Calculated properties

At the ωB97X-D3(BJ) level, the gas-phase protolysis Ta((CH3)3CN)(N(CH3)2)3 + H2O2 → Ta((CH3)3CN)(N(CH3)2)2(OOH) + HN(CH3)2 shows a ΔS$_{rxn}$ at 298 K and 1 bar of 8.5 J/(mol K) and a ΔZPVE from reactants to products of 5.5 kJ/mol.
At the ωB97X-D3(BJ) level, the gas-phase protolysis Pt(MeCp)(CH3)(NH2)2 + NH3 → Pt(MeCp)(NH2)3 + CH4 (remark: a ground state's spin is unsure) shows a ΔS$_{rxn}$ at 298 K and 1 bar of -14.8 J/(mol K) and a ΔZPVE from reactants to products of 0.6 kJ/mol.
According to ωB97X-D3(BJ), the gas-phase abstraction Ti(N(CH3)2)2Cl2 + H → Ti(CH3NCH2)(N(CH3)2)Cl2 + H2 has a ΔS$_{rxn}$ at 298 K and 1 bar of 24.8 J/(mol K) and a ΔZPVE from reactants to products of -4.8 kJ/mol.
According to ωB97X-D3(BJ), the gas-phase reaction SiH(CH$_3$)(OH)$_2$ + H$_2$O → SiH(OH)$_3$ + CH$_4$ has a ΔS$_{rxn}$ at 298 K and 1 bar of -9.8 J/(mol K) and a ΔZPVE from reactants to products of 2.3 kJ/mol.
According to ωB97X-D3(BJ), the gas-phase ligand exchange TaI5 + BCl3 → TaClI4 + BCl2I has a ΔS$_{rxn}$ at 298 K and 1 bar of 20.5 J/(mol K) and a ΔZPVE from reactants to products of -0.6 kJ/mol.
According to ωB97X-D3(BJ), the reaction Ni(C3H5)(C5H5) + BCl$_3$ → NiCl(C5H5) + BCl$_2$CH$_2$CHCH$_2$ in the gas phase has a ΔS$_{rxn}$ at 298 K and 1 bar of 43.9 J/(mol K) and a ΔZPVE from reactants to products of -1.8 kJ/mol.
According to ωB97X-D3(BJ), the silyl-transfer reaction YCl$_3$ + SiHCl$_3$ → Y(SiCl$_3$)Cl$_2$ + HCl in the gas phase (remark: a species has a lower isomer; an atom bridges the metal and another atom in the product) has a ΔS$_{rxn}$ at 298 K and 1 bar of -6.3 J/(mol K) and a ΔZPVE from reactants to products of -7.4 kJ/mol.
According to ωB97X-D3(BJ), the gas-phase reaction Ti(OH)I$_3$ + H$_2$O → Ti(OH)$_2$I$_2$ + HI (remark: a structure keeps a stray imaginary mode) has a ΔS$_{rxn}$ at 298 K and 1 bar of -2.7 J/(mol K) and a ΔZPVE from reactants to products of -8.6 kJ/mol.
According to ωB97X-D3(BJ), the gas-phase ligand exchange RuH(O)F3 + BH3 → RuH2(O)F2 + BH2F (remark: a species has a lower, rearranged form) has a ΔS$_{rxn}$ at 298 K and 1 bar of 17.4 J/(mol K) and a ΔZPVE from reactants to products of 3.2 kJ/mol.
At the ωB97X-D3(BJ) level, the metathesis reaction MoH(O)$_2$Br + AlH$_3$ → MoH$_2$(O)$_2$ + AlH$_2$Br in the gas phase shows a ΔS$_{rxn}$ at 298 K and 1 bar of 6.0 J/(mol K) and a ΔZPVE from reactants to products of 3.9 kJ/mol.
At the ωB97X-D3(BJ) level, the gas-phase reaction HfCpCl3 + SiH3NHSiH3 → Hf(N(SiH3)2)CpCl2 + HCl (second reactant: a molecular model of an imide bridge; surface modeled: silicon nitride) shows a ΔS$_{rxn}$ at 298 K and 1 bar of -50.0 J/(mol K).
According to ωB97X-D3(BJ), the gas-phase protolysis TaH(NH2)2Cp2 + NH3 → Ta(NH2)3Cp2 + H2 has a ΔS$_{rxn}$ at 298 K and 1 bar of -16.7 J/(mol K) and a ΔZPVE from reactants to products of -25.5 kJ/mol.
According to ωB97X-D3(BJ), the homogeneous gas reaction AlF$_3$ + SiHCl → Al(SiHClF)F$_2$ (bond insertion) has a ΔS$_{rxn}$ at 298 K and 1 bar of -141.9 J/(mol K) and a ΔZPVE from reactants to products of 10.7 kJ/mol.
According to ωB97X-D3(BJ), the vapor-phase conversion of IrCl3 and SiH(CH3)3 into IrHCl2 and SiCl(CH3)3 by exchange of ligands has a ΔS$_{rxn}$ at 298 K and 1 bar of -2.0 J/(mol K) and a ΔZPVE from reactants to products of -2.0 kJ/mol.
According to PBE0-D3(BJ), the gas-phase reaction Hf(OMe)4 + H2O → Hf(OH)(OMe)3 + MeOH (remark: not checked against measurements) has an entropy of reaction at 298 K and 1 bar of 43 J/(mol K).
According to ωB97X-D3(BJ), the gas-phase reaction HfCp2Cl2 + Si(OH)(NH2)3 → Hf(OSi(NH2)3)CpCl2 + CpH (second reactant: a molecular model of a silanol on nitride; surface modeled: silicon nitride) (remark: the new group bends back onto the metal, which a surface may not allow) has a ΔS$_{rxn}$ at 298 K and 1 bar of -12.4 J/(mol K) and a ΔZPVE from reactants to products of -0.4 kJ/mol.
At the ωB97X-D3(BJ) level, the metathesis reaction SiHCl$_2$CH$_3$ + Al(CH$_3$)$_3$ → SiHCl(CH$_3$)$_2$ + Al(CH$_3$)$_2$Cl in the gas phase shows a ΔS$_{rxn}$ at 298 K and 1 bar of 1.7 J/(mol K) and a ΔZPVE from reactants to products of 4.2 kJ/mol.
According to ωB97X-D3(BJ), the vapor-phase conversion of Hf(CH$_3$O)$_4$ and NH$_2$ into Hf(CH$_3$O)$_3$(HCHO) and NH$_3$ by an abstraction mechanism has a ΔS$_{rxn}$ at 298 K and 1 bar of 35.2 J/(mol K) and a ΔZPVE from reactants to products of 1.5 kJ/mol.
At the ωB97X-D3(BJ) level, the gas-phase abstraction Cu(hfac)(vtms) + H → Cu(Si(CH2)(CH3)2(CHCH2))(hfac) + H2 (hfac: hexafluoroacetylacetonate, vtms: vinyltrimethylsilane, SiC5H12) shows a ΔS$_{rxn}$ at 298 K and 1 bar of 22.6 J/(mol K) and a ΔZPVE from reactants to products of -6.4 kJ/mol.
At the ωB97X-D3(BJ) level, the metathesis reaction CrO$_2$Cl$_2$ + SiH$_2$I$_2$ → CrO$_2$ClI + SiH$_2$ClI in the gas phase shows a ΔS$_{rxn}$ at 298 K and 1 bar of 13.2 J/(mol K) and a ΔZPVE from reactants to products of 0.3 kJ/mol.
At the ωB97X-D3(BJ) level, the metathesis reaction CoCl$_2$ + SiH(CH$_3$)$_3$ → CoHCl + SiCl(CH$_3$)$_3$ in the gas phase shows a ΔS$_{rxn}$ at 298 K and 1 bar of 4.1 J/(mol K) and a ΔZPVE from reactants to products of -5.6 kJ/mol.
At the ωB97X-D3(BJ) level, the gas-phase reaction SiH(CH$_3$)$_3$ + H$_2$ → SiH$_2$(CH$_3$)$_2$ + CH$_4$ shows a ΔS$_{rxn}$ at 298 K and 1 bar of 22.2 J/(mol K) and a ΔZPVE from reactants to products of 15.5 kJ/mol.
According to ωB97X-D3(BJ), the vapor-phase addition of HCl to the tantalum complex Ta((CH$_3$)$_3$CN)(N(CH$_3$)$_2$)3 to form Ta((CH$_3$)$_3$CNH)(N(CH$_3$)$_2$)3Cl has a ΔS$_{rxn}$ at 298 K and 1 bar of -152.3 J/(mol K) and a ΔZPVE from reactants to products of 20.3 kJ/mol.
According to ωB97X-D3(BJ), the gas-phase ligand exchange Sc(Me-amd)Cp2 + AlH3 → ScH(Me-amd)Cp + AlH2Cp (Me-amd: N,N'-dimethylacetamidinate) has a ΔS$_{rxn}$ at 298 K and 1 bar of 34.0 J/(mol K) and a ΔZPVE from reactants to products of 0.2 kJ/mol.